r2SCAN+rVV10 predicts that wurtzite ZnO with Ca on 25% of the cation sites ((0001) film at +3% biaxial strain, one quasi-random Zn36Ca12O48 cell) has a (Z*11 + Z*22)/2 of Zn, mean, with axis 3 along c of 2.09 e, a mean Z*∥(Zn), parallel to c of 2.06 e, a (Z*11 + Z*22)/2 of Ca, mean, with axis 3 along c of 2.21 e, a mean Z*∥(Ca), parallel to c of 2.38 e, a (Z*11 + Z*22)/2 of O, mean, with axis 3 along c of -2.12 e and a mean Z*∥(O), parallel to c of -2.14 e.